We ran DFT-PBEsol on ordered GeSe0.5Te0.5 (Cm) and found that its elastic Debye temperature is 270.6 K.

When ordered Al0.5In0.5N (P-4m2) is calculated with DFT-r2SCAN, the elastic Debye temperature is 556.9 K.